Calculated properties

PBEsol gives neutral O in an interstitial position in CoNiSi4 in No. 166 (24-atom supercell) a density of states N(E) averaged over approximately E_F ± 0.4 eV of 0.180 states/eV per atom.
PBE predicts that ZrTiN in No. 31 has a density of states N(E) averaged over approximately E_F ± 0.4 eV of 0.552 states/eV per atom.
PBE+D3(BJ) gives Bi incorporated on the Se sublattice (next to 3 Mo) in NbMoSe4 in No. 187 (25% Bi-doped) a density of states N(E) averaged over approximately E_F ± 0.4 eV of 0.659 states/eV per atom.
revPBE predicts that W2Mo2Ge3Si5 in No. 38 has a density of states N(E) averaged over approximately E_F ± 0.4 eV of 0.164 states/eV per atom.
PBEsol predicts that YMnCo in No. 74 has a density of states N(E) averaged over approximately E_F ± 0.4 eV of 1.092 states/eV per atom, a near-E_F spin polarization of -6.21 % and a largest on-site spin moment of 2.159 μ_B.
SCAN predicts that Ge substituting for Al (next to 9 Al and 3 Cu) in CuAl3 in C2/m (1 in 27) has a density of states N(E) averaged over approximately E_F ± 0.4 eV of 0.347 states/eV per atom.
PBE gives PbSi5Ge6 in No. 156 a density of states N(E) averaged over approximately E_F ± 0.4 eV of 0.103 states/eV per atom.
vdW-DF-cx gives Al incorporated on the Si sublattice (5-fold site) in LaIrSi3 in No. 107 (3.7% Al-doped) a density of states N(E) averaged over approximately E_F ± 0.4 eV of 0.324 states/eV per atom.
SCAN predicts that Ga incorporated on the Si sublattice (site 5 of 5) in Si5C3Ge2 in No. 8 (20% Ga-doped) has a density of states N(E) averaged over approximately E_F ± 0.4 eV of 0.099 states/eV per atom.
LDA predicts that NiCo2S4 in No. 141 has a density of states N(E) averaged over approximately E_F ± 0.4 eV of 0.500 states/eV per atom.
PBE predicts that Pb substituting for Ge in MoGeSi in I4mm (1 in 9) has a density of states N(E) averaged over approximately E_F ± 0.4 eV of 0.208 states/eV per atom.
PBE predicts that Ca2Ir3O8 in R-3m (remark: doubtful: the average over energy may be far from the value at the Fermi level itself, and can even change the other way) has a density of states N(E) averaged over approximately E_F ± 0.4 eV of 0.489 states/eV per atom.